Relaxed structures from a DFT study of IrCl3 adsorbed on Ir(111) precovered with 21.3 B per nm²

They can include metastable forms and reference structures, such as a clean host or a free molecule. Learned potentials proposed many of the starting structures, and made any amorphous part.

A slab (B22Cl3Ir97), relaxed in rev-vdW-DF2 with the first 64 atoms held:
122
Lattice="10.9144 0 0 -5.4572 9.4522 0 0 0 30" pbc="T T F"
Ir 1.364 0.788 6
Ir 4.093 0.788 6
Ir 6.822 0.788 6
Ir 9.55 0.788 6
Ir 0 3.151 6
Ir 2.729 3.151 6
Ir 5.457 3.151 6
Ir 8.186 3.151 6
Ir -1.364 5.514 6
Ir 1.364 5.514 6
Ir 4.093 5.514 6
Ir 6.822 5.514 6
Ir -2.729 7.877 6
Ir 0 7.877 6
Ir 2.729 7.877 6
Ir 5.457 7.877 6
Ir 0 0 8.228
Ir 2.729 0 8.228
Ir 5.457 0 8.228
Ir 8.186 0 8.228
Ir -1.364 2.363 8.228
Ir 1.364 2.363 8.228
Ir 4.093 2.363 8.228
Ir 6.822 2.363 8.228
Ir -2.729 4.726 8.228
Ir 0 4.726 8.228
Ir 2.729 4.726 8.228
Ir 5.457 4.726 8.228
Ir -4.093 7.089 8.228
Ir -1.364 7.089 8.228
Ir 1.364 7.089 8.228
Ir 4.093 7.089 8.228
Ir 0 1.575 10.456
Ir 2.729 1.575 10.456
Ir 5.457 1.575 10.456
Ir 8.186 1.575 10.456
Ir -1.364 3.938 10.456
Ir 1.364 3.938 10.456
Ir 4.093 3.938 10.456
Ir 6.822 3.938 10.456
Ir -2.729 6.301 10.456
Ir 0 6.301 10.456
Ir 2.729 6.301 10.456
Ir 5.457 6.301 10.456
Ir -4.093 8.665 10.456
Ir -1.364 8.665 10.456
Ir 1.364 8.665 10.456
Ir 4.093 8.665 10.456
Ir 1.364 0.788 12.684
Ir 4.093 0.788 12.684
Ir 6.822 0.788 12.684
Ir 9.55 0.788 12.684
Ir 0 3.151 12.684
Ir 2.729 3.151 12.684
Ir 5.457 3.151 12.684
Ir 8.186 3.151 12.684
Ir -1.364 5.514 12.684
Ir 1.364 5.514 12.684
Ir 4.093 5.514 12.684
Ir 6.822 5.514 12.684
Ir -2.729 7.877 12.684
Ir 0 7.877 12.684
Ir 2.729 7.877 12.684
Ir 5.457 7.877 12.684
Ir 0.003 4.745 14.837
Ir 0.012 0 14.902
Ir 2.729 0.004 14.893
Ir -1.349 2.384 14.89
Ir 1.376 2.369 14.882
Ir 4.098 2.366 14.933
Ir 6.813 2.365 14.915
Ir 2.728 4.709 14.93
Ir 5.46 4.742 14.888
Ir 8.183 4.718 14.898
Ir -4.096 7.102 14.943
Ir -1.386 7.074 14.874
Ir 1.366 7.087 14.89
Ir 4.089 7.072 14.946
Ir 0.012 9.447 14.902
Ir 2.742 9.44 14.913
B 8.283 3.627 16.638
Ir 0.073 1.558 17.106
Ir 1.132 3.93 17.097
Ir -2.705 6.163 17.11
Ir 5.495 6.245 17.132
Ir -0.05 6.285 17.105
Ir -1.341 8.605 17.063
Ir 5.506 1.467 17.192
Ir 8.271 1.52 17.213
Ir 4.394 3.846 17.19
Ir 1.387 8.579 17.176
Ir 4.079 8.573 17.191
Ir 2.846 6.187 17.308
Ir 2.82 1.633 17.461
Ir -4.071 8.565 17.644
B 2.704 3.484 18.342
Ir 6.869 3.707 18.295
Ir -1.313 3.775 18.36
B 10.614 0.144 18.638
B 1.344 6.731 18.683
B 6.876 6.776 18.657
B -2.442 9.284 18.712
B 1.335 0.984 18.85
B 6.863 1.731 18.834
B 9.748 1.809 18.835
B 1.897 4.924 18.892
B 3.599 4.876 18.931
B 0.232 5.202 19.045
B 8.973 0.285 19.067
B -2.931 5.424 19.18
B -0.86 8.597 19.206
B 5.777 0.501 19.312
B -0.296 6.968 19.302
B 0.874 8.273 19.344
B 6.234 5.433 19.381
B 7.421 0.072 19.509
B -1.346 5.64 19.517
B 4.949 4.496 19.787
Ir 3.944 0.956 20.091
Cl 1.36 1.517 20.618
Cl 4.771 3.204 21.101
Cl 4.327 0.095 22.195

A slab (B22Cl3Ir97), relaxed in rev-vdW-DF2 with the first 64 atoms held:
122
Lattice="10.9144 0 0 -5.4572 9.4522 0 0 0 30" pbc="T T F"
Ir 1.364 0.788 6
Ir 4.093 0.788 6
Ir 6.822 0.788 6
Ir 9.55 0.788 6
Ir 0 3.151 6
Ir 2.729 3.151 6
Ir 5.457 3.151 6
Ir 8.186 3.151 6
Ir -1.364 5.514 6
Ir 1.364 5.514 6
Ir 4.093 5.514 6
Ir 6.822 5.514 6
Ir -2.729 7.877 6
Ir 0 7.877 6
Ir 2.729 7.877 6
Ir 5.457 7.877 6
Ir 0 0 8.228
Ir 2.729 0 8.228
Ir 5.457 0 8.228
Ir 8.186 0 8.228
Ir -1.364 2.363 8.228
Ir 1.364 2.363 8.228
Ir 4.093 2.363 8.228
Ir 6.822 2.363 8.228
Ir -2.729 4.726 8.228
Ir 0 4.726 8.228
Ir 2.729 4.726 8.228
Ir 5.457 4.726 8.228
Ir -4.093 7.089 8.228
Ir -1.364 7.089 8.228
Ir 1.364 7.089 8.228
Ir 4.093 7.089 8.228
Ir 0 1.575 10.456
Ir 2.729 1.575 10.456
Ir 5.457 1.575 10.456
Ir 8.186 1.575 10.456
Ir -1.364 3.938 10.456
Ir 1.364 3.938 10.456
Ir 4.093 3.938 10.456
Ir 6.822 3.938 10.456
Ir -2.729 6.301 10.456
Ir 0 6.301 10.456
Ir 2.729 6.301 10.456
Ir 5.457 6.301 10.456
Ir -4.093 8.665 10.456
Ir -1.364 8.665 10.456
Ir 1.364 8.665 10.456
Ir 4.093 8.665 10.456
Ir 1.364 0.788 12.684
Ir 4.093 0.788 12.684
Ir 6.822 0.788 12.684
Ir 9.55 0.788 12.684
Ir 0 3.151 12.684
Ir 2.729 3.151 12.684
Ir 5.457 3.151 12.684
Ir 8.186 3.151 12.684
Ir -1.364 5.514 12.684
Ir 1.364 5.514 12.684
Ir 4.093 5.514 12.684
Ir 6.822 5.514 12.684
Ir -2.729 7.877 12.684
Ir 0 7.877 12.684
Ir 2.729 7.877 12.684
Ir 5.457 7.877 12.684
Ir 2.722 0.002 14.882
Ir 5.474 0.014 14.873
Ir 10.909 0.004 14.912
Ir 1.339 2.351 14.922
Ir 4.079 2.372 14.939
Ir 6.788 2.364 14.929
Ir 0.001 4.723 14.867
Ir 2.724 4.716 14.902
Ir 5.435 4.736 14.906
Ir 8.157 4.756 14.859
Ir -1.372 7.078 14.859
Ir 1.374 7.104 14.883
Ir 6.815 7.092 14.886
Ir 2.747 9.446 14.897
Ir -1.367 2.377 14.998
Ir 4.094 7.069 14.956
B 7.857 3.427 16.431
Ir -1.312 8.65 17.044
Ir -2.646 6.203 17.073
Ir 0.009 6.32 17.05
Ir 5.478 1.538 17.167
Ir 1.373 3.901 17.156
Ir 4.159 3.859 17.229
Ir 5.484 6.214 17.189
Ir 1.402 8.64 17.164
Ir 4.082 8.586 17.163
Ir 0.074 1.566 17.264
Ir 2.808 1.595 17.33
Ir 2.811 6.232 17.325
Ir -4.005 8.561 17.273
Ir 8.257 1.525 17.518
Ir -1.252 3.925 17.627
Ir 6.85 3.828 18.261
B -3.944 6.935 18.517
B 5.394 9.169 18.593
B 1.323 6.823 18.693
B 1.536 0.626 18.822
B -2.351 9.419 18.751
B 6.641 1.902 18.925
B 2.531 3.3 18.856
B 1.843 5.056 18.935
B 3.443 4.858 19.034
B 5.023 4.872 19.031
B 0.213 5.318 18.989
B 9.181 0.124 19.138
B -1.357 2.453 19.095
B 5.796 0.497 19.171
B -2.932 5.555 19.168
B -0.376 7.083 19.171
B 7.515 0.18 19.258
B -1.348 5.612 19.321
B 0.854 8.353 19.308
B -0.897 8.724 19.256
B 6.348 5.653 19.373
Ir -0.042 1.089 20.041
Cl 2.124 2.68 20.579
Cl 9.095 2.813 20.878
Cl 0.215 0.159 22.14

A slab (B22Cl3Ir97), relaxed in rev-vdW-DF2 with the first 64 atoms held:
122
Lattice="10.9144 0 0 -5.4572 9.4522 0 0 0 30" pbc="T T F"
Ir 1.364 0.788 6
Ir 4.093 0.788 6
Ir 6.822 0.788 6
Ir 9.55 0.788 6
Ir 0 3.151 6
Ir 2.729 3.151 6
Ir 5.457 3.151 6
Ir 8.186 3.151 6
Ir -1.364 5.514 6
Ir 1.364 5.514 6
Ir 4.093 5.514 6
Ir 6.822 5.514 6
Ir -2.729 7.877 6
Ir 0 7.877 6
Ir 2.729 7.877 6
Ir 5.457 7.877 6
Ir 0 0 8.228
Ir 2.729 0 8.228
Ir 5.457 0 8.228
Ir 8.186 0 8.228
Ir -1.364 2.363 8.228
Ir 1.364 2.363 8.228
Ir 4.093 2.363 8.228
Ir 6.822 2.363 8.228
Ir -2.729 4.726 8.228
Ir 0 4.726 8.228
Ir 2.729 4.726 8.228
Ir 5.457 4.726 8.228
Ir -4.093 7.089 8.228
Ir -1.364 7.089 8.228
Ir 1.364 7.089 8.228
Ir 4.093 7.089 8.228
Ir 0 1.575 10.456
Ir 2.729 1.575 10.456
Ir 5.457 1.575 10.456
Ir 8.186 1.575 10.456
Ir -1.364 3.938 10.456
Ir 1.364 3.938 10.456
Ir 4.093 3.938 10.456
Ir 6.822 3.938 10.456
Ir -2.729 6.301 10.456
Ir 0 6.301 10.456
Ir 2.729 6.301 10.456
Ir 5.457 6.301 10.456
Ir -4.093 8.665 10.456
Ir -1.364 8.665 10.456
Ir 1.364 8.665 10.456
Ir 4.093 8.665 10.456
Ir 1.364 0.788 12.684
Ir 4.093 0.788 12.684
Ir 6.822 0.788 12.684
Ir 9.55 0.788 12.684
Ir 0 3.151 12.684
Ir 2.729 3.151 12.684
Ir 5.457 3.151 12.684
Ir 8.186 3.151 12.684
Ir -1.364 5.514 12.684
Ir 1.364 5.514 12.684
Ir 4.093 5.514 12.684
Ir 6.822 5.514 12.684
Ir -2.729 7.877 12.684
Ir 0 7.877 12.684
Ir 2.729 7.877 12.684
Ir 5.457 7.877 12.684
Ir -1.352 2.378 14.887
Ir 1.351 2.37 14.908
Ir 4.094 2.376 14.924
Ir 6.803 2.387 14.913
Ir -2.731 4.743 14.862
Ir 0.012 4.726 14.895
Ir 2.718 4.726 14.932
Ir 5.442 4.746 14.877
Ir -1.356 7.069 14.868
Ir 1.37 7.073 14.938
Ir 4.082 7.088 14.931
Ir 6.816 7.089 14.879
Ir -2.732 9.437 14.878
Ir 2.734 9.435 14.905
Ir 5.457 9.448 14.927
Ir -0.004 9.451 14.883
B 8.08 3.55 16.528
Ir -2.66 6.174 17.046
Ir 8.236 1.535 17.143
Ir 5.454 1.622 17.123
Ir 5.434 6.226 17.112
Ir -1.312 8.608 17.116
Ir 0.045 1.525 17.198
Ir 2.755 1.611 17.158
Ir 1.247 3.872 17.229
Ir 0.047 6.287 17.239
Ir 4.132 8.643 17.208
Ir 1.366 8.764 17.2
Ir 4.058 3.934 17.265
Ir -4.081 8.591 17.26
Ir 2.757 6.342 17.444
Ir 6.682 3.8 18.205
Ir -1.529 3.753 18.282
B 6.907 6.906 18.464
B -2.636 9.373 18.497
B 2.741 3.08 18.701
B 1.345 7.277 18.683
B 9.543 1.822 18.818
B 0.184 4.817 18.854
B 8.843 0.236 19.012
B 10.51 0.343 18.979
B 5.922 0.547 19.02
B 4.533 5.376 18.961
B -1.406 5.831 19.048
B 2.982 4.893 19.083
B -3.082 5.425 19.056
B -0.694 7.34 19.068
B 1.196 0.337 19.158
B 6.114 5.641 19.239
B -1.039 9.148 19.235
B 6.017 2.229 19.306
B 1.916 9.153 19.427
B 1.537 4.155 19.585
B 0.486 8.413 19.655
Ir 2.864 1.209 20.005
Cl 5.123 2.573 20.871
Cl 1.334 2.968 21.024
Cl 2.899 0.174 22.076
